Calculated properties

rev-vdW-DF2 run on Pt(MeCp)Me3 adsorbed on bare W(110), coverage 0.88 per nm², reacted: split into PtC8H13 (on W) and CH3 (on W), 3 Pt-C bonds opened (remark: the same calculation in r2SCAN+rVV10 missed its lab check; other products may be lower) finished: energy of reactive adsorption from the gas phase, negative for exothermic adsorption = -4.20 eV
detailed balance with unit sticking on r²SCAN+rVV10//rev-vdW-DF2 run on CH2CHCCH adsorbed on Rh(211) (remark: the same calculation in rev-vdW-DF2 missed its lab check on binding energies; the slab's lower magnetic state isn't used) finished: log10(k_des/s⁻¹) at 200 °C = -27.3, log10(k_des/s⁻¹) at 300 °C = -19.2, log10(k_des/s⁻¹) at 400 °C = -13.5
DFT-HSE06 run on rutile (titanium dioxide), strontium replacing titanium (Sr(Ti)) finished: luminescence band width at 300 K for capture of an electron by the defect with charge -1 = 0.76 eV
DFT-r2SCAN run on Ni diffusion along the Σ5(210)[001] STGB in fcc Cu (remark: this method missed its lab check; may depend on the cell's width) finished: vacancy-mediated migration barrier of substitutional Ni on Cu sites along [001], as an Ni–vacancy pair = 0.49 eV
RPBE//rev-vdW-DF2 run on O₂ adsorbed on tetragonal MoSi₂(110) with mixed Mo/Si termination (remark: the same calculation in rev-vdW-DF2 missed its lab check on binding energies; some starts fell apart, so it may be short-lived) finished: Gibbs free energy change on adsorption (harmonic) at 200 °C and 10 Pa = -0.86 eV, Gibbs free energy change on adsorption (harmonic) at 300 °C and 10 Pa = -0.61 eV, Gibbs free energy change on adsorption (harmonic) at 400 °C and 10 Pa = -0.36 eV
a mean-field microkinetic model on r²SCAN+rVV10//rev-vdW-DF2 (worse than guessing on published processes) run on thermal ALD of Al3Ti on Al-terminated Al3Ti(110) from Ti(N(CH3)2)3Cp, then Al(CH3)3, doses: 10 Pa for 2 s then 100 Pa for 10 s, with 5 s purges (remark: this model missed its lab check; the model has no sink for the precursor's carbon, so any that stays limits growth; saturation is unsure, as dense layers rebuild the surface; no growth of Al3Ti, with solid C favoured; that may be false, as this functional puts deposition too far uphill) finished: net growth per cycle of aluminum at a deposition temperature of 200 °C = 0.00 atoms/nm², net growth per cycle of titanium at a deposition temperature of 200 °C = 0.00 atoms/nm²
r²SCAN+rVV10 run on single Cr adatom on the Co(0001) surface (remark: this method missed its lab check on barriers; the saddle is unconfirmed; functionals disagree on its spin) finished: adatom migration barrier for hopping in the most favourable direction = 0.068 eV
DFT-HSE06 run on B4 zinc oxide, arsenic replacing zinc (As(Zn)), charge +2, spin 1/2, about C3v symmetry, nucleus: O with 1 As at 1.86 Å and 3 Zn at 2.09 to 2.14 Å, 1.86 Å from the atom with the most spin, mean of 3 alike (remark: this charge is never the stable one) finished: isotropic ¹⁷O hyperfine constant A_iso = -169 MHz, ¹⁷O dipolar hyperfine coupling T (A∥ = a_iso + 2T) = -27.9 MHz, electric quadrupole interaction constant eQV_zz/h of O-17 = -5.31 MHz, asymmetry of the EFG tensor = 0.15, Voronoi spin population of the atom = 0.171 electrons, s contribution to the site's PAW-sphere spin magnetisation = 0.019 electrons